DFT results

formula & system & method & remark & result \\
\hline
Mn solute at a Σ17 [001](410) symmetric tilt GB in fcc Cu & Cu substitutional site, 2.7 Å off the boundary plane, 1 solute/0.79 nm² & r2SCAN & this method missed its lab check & segregation energy from a substitutional site in bulk Cu (negative if bound) -0.03 eV \\
Co at the coincidence-site interface joining Cu(001) to TiN(001) & one solute atom per 0.83 nm², with TiN strained 1.5% and 1.5% to fit a 13:9 surface-cell match at 33.7° rotation & r2SCAN & not checked against measurements; an idealized interface, with no sites tried inside the TiN & segregation energy from a substitutional site in bulk Cu (negative if bound) (most stable site) -0.39 eV \\
Si at the coincidence interface of Cu(111) with N-terminated WC-type TaN(0001) & substituting on the most open Cu site, one solute atom per 0.66 nm², matched at 4:3 surface cells, rotated by 30°, TaN strained by -0.6% and -0.6% & r2SCAN & not checked against measurements; an idealized interface, with no sites tried inside the TaN & segregation energy from a substitutional site in bulk Cu (negative if bound) 0.11 eV \\
Sn-segregated Cu(111)/wz-AlN(000-1) coincidence interface, N-terminated & substitutional on Cu (0.8 Å from the interface plane, one solute per 0.72 nm²), 13:9 commensurate cells, misorientation 13.9°, AlN strains -2.2% and -2.2% & r2SCAN & not checked against measurements; an idealized interface, with no sites tried inside the AlN & segregation energy from a substitutional site in bulk Cu (negative if bound) -0.23 eV \\